Calculated properties

Mn3TeO8 in P2, monoclinic, V_O (q = 0) (site 4 of 4), pure-element reservoirs, 24-atom supercell | GGA-PBEsol | formation energy E_f: 2.91 eV
Ti3WSi8 in C222, orthorhombic, V_Si (q = 0) (next to 5 Si, 3 Ti and 2 W), pure-element reservoirs, 24-atom supercell | PET-MAD-S 1.6 (machine-learned potential) | formation energy E_f: 1.55 eV
Fe2Ge3 in P-4c2, neutral Fe vacancy (site 3 of 3), 40-atom cell, Ge-rich | r²SCAN | formation energy E_f: 1.63 eV
LaPdMnGe2 in I-4m2, neutral Mn vacancy, 25-atom cell, from the pure elements | GGA-PBEsol | formation energy E_f: 0.46 eV
LaAgSeTe in P21/c, monoclinic, Se_Te (q = 0), pure-element reservoirs, 32-atom supercell | DFT-LDA (remark: doubtful: it includes the strain energy of another functional's geometry) | formation energy E_f: -0.11 eV
ordered Sn0.5Ge0.5S0.5Se1.5 in C2/m, monoclinic, Se_Sn (q = 0), pure-element reservoirs, 24-atom supercell | rVV10 (remark: doubtful: it relaxed to a cell whose proportions differ from the given one's by over 8%) | formation energy E_f: 1.62 eV
Cr3MnGa2 in P4mm, tetragonal, Cr_Mn (q = 0), pure-element reservoirs, 24-atom supercell | rMS-RPBEl (remark: doubtful: it includes the strain energy of another functional's geometry) | formation energy E_f: 0.05 eV
Sc4Rh2CoPd in R-3m, rhombohedral, Co_Pd (q = 0), pure-element reservoirs, 32-atom supercell | HSE (remark: doubtful: it includes the strain energy of another functional's geometry) | formation energy E_f: -2.52 eV
ordered HfS1.25Te0.75 in Pm, monoclinic, V_S (q = 0) (site 1 of 5), pure-element reservoirs, 24-atom supercell | PET-OMAD-S+D3(BJ) (machine-learned potential) | formation energy E_f: 4.19 eV
ZrNb2N3 in R32, rhombohedral, V_Nb (q = 0) (site 1 of 2), pure-element reservoirs, 48-atom supercell | MS-B86bl (remark: doubtful: it includes the strain energy of another functional's geometry) | formation energy E_f: 3.19 eV
Rh2NiGa3 in P4/mmm, tetragonal, V_Rh (q = 0), pure-element reservoirs, 24-atom supercell | GGA-PBEsol | formation energy E_f: 1.34 eV
ordered In0.2Al0.8As0.2Sb0.8 in R3m, rhombohedral, V_Sb (q = 0) (site 2 of 4), pure-element reservoirs, 70-atom supercell | GGA-PBEsol (remark: doubtful) | formation energy E_f: 2.51 eV
Ga6AlN7 in Cm, monoclinic, V_N (q = 0) (site 5 of 7), pure-element reservoirs, 28-atom supercell | GGA-PBEsol | formation energy E_f: 3.67 eV
phosphorus in Amm2, orthorhombic, V_P (q = 0) (site 4 of 4), pure-element reservoirs, 24-atom supercell | rVV10 | formation energy E_f: 1.62 eV
Ga2Al2NP3 in P1, triclinic, V_Ga (q = 0) (next to 1 N), pure-element reservoirs, 32-atom supercell | HSE (remark: doubtful: it includes the strain energy of another functional's geometry) | formation energy E_f: 3.85 eV
Au5Cu7 in C2/m, monoclinic, V_Cu (q = 0) (site 1 of 4), Cu-rich limit, 36-atom supercell | r²SCAN | formation energy E_f: 0.64 eV
ZrSnS3Se in C2/m, monoclinic, V_Zr (q = 0), pure-element reservoirs, 24-atom supercell | SCAN (remark: doubtful: it includes the strain energy of another functional's geometry) | formation energy E_f: 7.75 eV
Sr3Pd4Bi2Sb2 in P-3m1, trigonal, V_Pd (q = 0) (3-fold site), pure-element reservoirs, 44-atom supercell | r²SCAN (remark: doubtful: it includes the strain energy of another functional's geometry) | formation energy E_f: 0.93 eV
CaPdAu in C2/m, monoclinic, V_Ca (q = 0), pure-element reservoirs, 36-atom supercell | r²SCAN | formation energy E_f: 1.41 eV
Ru2Cu3Al10 in P-1, triclinic, Al_Cu (q = 0) (site 2 of 2), pure-element reservoirs, 30-atom supercell | r²SCAN | formation energy E_f: 0.82 eV
In5Sn2Bi4 in P2/m, neutral Bi-on-Sn antisite, 33-atom cell, from the pure elements | AM05 (remark: doubtful: it includes the strain energy of another functional's geometry) | formation energy E_f: 0.04 eV
W2RuCuAl4 in Pmm2, orthorhombic, V_Al (q = 0) (next to 6 Al, 2 Ru and 4 W), pure-element reservoirs, 32-atom supercell | MS-PBEl (remark: doubtful: it includes the strain energy of another functional's geometry) | formation energy E_f: 2.57 eV
Y3AlO6 in R-3, neutral Y vacancy, 40-atom cell, from the pure elements | r²SCAN+D3(BJ) (remark: doubtful: it includes the strain energy of another functional's geometry) | formation energy E_f: 14.16 eV
rubidium tetracyanoborate in I41/a, tetragonal, C_B (q = 0), pure-element reservoirs, 40-atom supercell | r²SCAN+D3(BJ)-ATM | formation energy E_f: 5.26 eV